Within r2SCAN+SOC, monoclinic Mg₄Ag₅AuInHg in P2/m is found to have an electronic DOS in a window of about ±0.4 eV centered on the Fermi energy of 0.233 states/eV per atom.
Within LDA, the (110) surface of Pb4GeTe5 in I4 (14.2 Å film) is found to have a VBM depth below vacuum of 4.79 eV.
orthorhombic MgZnSe₂ in Pmc2₁ was studied in r2SCAN, where its cell volume per atom equals 24.5 Å³ per atom.
Ge on the Al site (site 3 of 3) in orthorhombic Ca₂MgAu₃Al₄ in C222 (1 in every 12 substituted) was studied in r2SCAN, where its cell length a equals 6.040 Å, its unit cell dimension b equals 6.050 Å, its c-axis length equals 11.23 Å, its average bond length at the dopant site (5 nearest neighbors) equals 2.713 Å and its ΔV/V (per-atom volumes) equals -0.146 %.